First-principles data

| Crystal | Space group | System | Functional | Bader charge on Sn [e] | Atomic magnetic moment of tin [μB] | Trace of the relaxation volume tensor [Å^3] | Closest Sn-N contact [Å] |
|---|---|---|---|---|---|---|---|
| tungsten nitride WN | Pm$\bar{3}$m | tin-on-tungsten substitution ($\mathrm{Sn_{W}}$) | DFT (r2SCAN) | 1.56 | 0 | 3.8 | 2.14 |